Task: estimate the r2SCAN+rVV10//rev-vdW-DF2 result for an adlayer of 1,5-cyclooctadiene on the Ir(111) surface (1.03 nm² cell, cod: 1,5-cyclooctadiene) (remark: not checked against measurements).
Answer: coverage-averaged adsorption energy at 1.0/nm², per adsorbate, negative when stable -2.54 eV, coverage-averaged adsorption energy at 1.9/nm², per adsorbate, negative when stable -2.22 eV, coverage-averaged adsorption energy at 2.9/nm², per adsorbate, negative when stable -2.08 eV and coverage-averaged adsorption energy at 3.9/nm², per adsorbate, negative when stable -1.78 eV

Task: estimate the optB88-vdW//rev-vdW-DF2 result for Al-terminated RuAl(100) with an adlayer of AlCl (1.07 nm² cell) (remark: not checked against measurements; lies above a mixture of thinner and denser layers in rev-vdW-DF2).
Answer: coverage-averaged adsorption energy at 1.9/nm², per adsorbate, negative when stable -1.87 eV

Q: What does optB88-vdW//rev-vdW-DF2 give for an adlayer of PhEt on Mo(321) (1.67 nm² cell, PhEt: ethylbenzene) (remark: not checked against measurements)?
A: The coverage-averaged adsorption energy at 0.6/nm², per adsorbate, negative when stable is -2.43 eV, the coverage-averaged adsorption energy at 1.2/nm², per adsorbate, negative when stable is -2.42 eV, the coverage-averaged adsorption energy at 1.8/nm², per adsorbate, negative when stable is -2.43 eV and the coverage-averaged adsorption energy at 2.4/nm², per adsorbate, negative when stable is -2.03 eV.

Q: What does r2SCAN+rVV10//rev-vdW-DF2 give for a layer of adsorbed NO on the Si-terminated IrSi(011) slab (axes labelled so that b < a < c) (1.57 nm² cell) (remark: not checked against measurements; may be too high, as it was run without spin)?
A: The coverage-averaged adsorption energy at 0.6/nm², per adsorbate, negative when stable is -1.68 eV, the coverage-averaged adsorption energy at 2.5/nm², per adsorbate, negative when stable is -1.70 eV and the coverage-averaged adsorption energy at 3.8/nm², per adsorbate, negative when stable is -1.71 eV.

Q: What does rev-vdW-DF2 give for CH3/Ru(10-11) (0.93 nm² cell)?
A: The coverage-averaged adsorption energy at 1.1/nm², per adsorbate, negative when stable is -2.65 eV, the coverage-averaged adsorption energy at 3.2/nm², per adsorbate, negative when stable is -2.63 eV, the coverage-averaged adsorption energy at 5.4/nm², per adsorbate, negative when stable is -2.45 eV, the coverage-averaged adsorption energy at 7.6/nm², per adsorbate, negative when stable is -2.28 eV, the coverage-averaged adsorption energy at 8.6/nm², per adsorbate, negative when stable is -2.18 eV and the coverage-averaged adsorption energy at 9.7/nm², per adsorbate, negative when stable is -2.12 eV.

Q: What does r2SCAN+rVV10//rev-vdW-DF2 give for a layer of adsorbed NO on the Si-terminated PtSi(011) slab (axes labelled so that b < a < c) (1.58 nm² cell) (remark: not checked against measurements; the surface itself rearranges)?
A: The coverage-averaged adsorption energy at 5.7/nm², per adsorbate, negative when stable is -1.47 eV and the coverage-averaged adsorption energy at 6.3/nm², per adsorbate, negative when stable is -1.40 eV.

Q: What does r2SCAN+rVV10//rev-vdW-DF2 give for cobalt (0001) substrate carrying an adsorbed layer of atomic zinc (0.85 nm² cell) (remark: not checked against measurements)?
A: The coverage-averaged adsorption energy at 1.2/nm², per adsorbate, negative when stable is -1.75 eV.

Q: What does r2SCAN+rVV10//rev-vdW-DF2 give for the NH3/MoSi2(110) adlayer (tetragonal, Mo/Si-terminated substrate) (1.25 nm² cell) (remark: not checked against measurements; a forced packing, past saturation; the program warned about an electronic state)?
A: The coverage-averaged adsorption energy at 6.4/nm², per adsorbate, negative when stable is -0.75 eV and the coverage-averaged adsorption energy at 7.2/nm², per adsorbate, negative when stable is -0.62 eV.

Task: estimate the rev-vdW-DF2 result for an adlayer of AlCl on Al/Co-terminated CoAl(110) (0.91 nm² cell) (remark: not checked against measurements).
Answer: coverage-averaged adsorption energy at 1.1/nm², per adsorbate, negative when stable -2.99 eV, coverage-averaged adsorption energy at 6.6/nm², per adsorbate, negative when stable -3.11 eV, coverage-averaged adsorption energy at 7.7/nm², per adsorbate, negative when stable -3.09 eV, coverage-averaged adsorption energy at 8.8/nm², per adsorbate, negative when stable -2.99 eV and coverage-averaged adsorption energy at 9.9/nm², per adsorbate, negative when stable -2.73 eV

Task: estimate the optB88-vdW//rev-vdW-DF2 result for an adlayer of cod on Al-terminated θ-CuAl2(001) (1.46 nm² cell, cod: 1,5-cyclooctadiene) (remark: not checked against measurements; lies above a mixture of thinner and denser layers in rev-vdW-DF2).
Answer: coverage-averaged adsorption energy at 1.4/nm², per adsorbate, negative when stable -1.48 eV and coverage-averaged adsorption energy at 2.1/nm², per adsorbate, negative when stable -1.51 eV

Q: What does RPBE//rev-vdW-DF2 give for the NH3-covered Si-terminated TiSi(210) surface (cell axes b < c < a) (0.97 nm² cell) (remark: not checked against measurements)?
A: The coverage-averaged adsorption energy at 1.0/nm², per adsorbate, negative when stable is -0.77 eV, the coverage-averaged adsorption energy at 2.1/nm², per adsorbate, negative when stable is -0.69 eV, the coverage-averaged adsorption energy at 3.1/nm², per adsorbate, negative when stable is -0.62 eV, the coverage-averaged adsorption energy at 4.1/nm², per adsorbate, negative when stable is -0.56 eV, the coverage-averaged adsorption energy at 5.1/nm², per adsorbate, negative when stable is -0.35 eV and the coverage-averaged adsorption energy at 6.2/nm², per adsorbate, negative when stable is -0.21 eV.

Q: What does optB88-vdW//rev-vdW-DF2 give for an adlayer of NO on Ru/Si-terminated CsCl-type RuSi(110) (0.97 nm² cell) (remark: not checked against measurements)?
A: The coverage-averaged adsorption energy at 12.3/nm², per adsorbate, negative when stable is -1.31 eV.

Q: What does rev-vdW-DF2 give for AlCl overlayer on RhAl(110) with both Al and Rh exposed (1.01 nm² cell) (remark: not checked against measurements)?
A: The coverage-averaged adsorption energy at 7.9/nm², per adsorbate, negative when stable is -2.83 eV and the coverage-averaged adsorption energy at 8.9/nm², per adsorbate, negative when stable is -2.69 eV.

Task: estimate the RPBE//rev-vdW-DF2 result for CO overlayer on Al3Sc(111) with both Al and Sc exposed (1.16 nm² cell) (remark: not checked against measurements; the surface itself rearranges; at best metastable in rev-vdW-DF2; lies above a mixture of thinner and denser layers in rev-vdW-DF2).
Answer: coverage-averaged adsorption energy at 11.2/nm², per adsorbate, negative when stable -0.26 eV

Q: What does r2SCAN+rVV10//rev-vdW-DF2 give for Mo/N-terminated β-Mo2N(001) with an adsorbed layer of NO (1.08 nm² cell) (remark: not checked against measurements; the surface itself rearranges; lies above a mixture of thinner and denser layers in rev-vdW-DF2)?
A: The coverage-averaged adsorption energy at 13.0/nm², per adsorbate, negative when stable is -2.45 eV.

Q: What does optB88-vdW//rev-vdW-DF2 give for NO overlayer on NiSi(111) with both Ni and Si exposed (1.16 nm² cell) (remark: not checked against measurements; the surface itself rearranges; at best metastable in rev-vdW-DF2)?
A: The coverage-averaged adsorption energy at 10.4/nm², per adsorbate, negative when stable is -1.88 eV.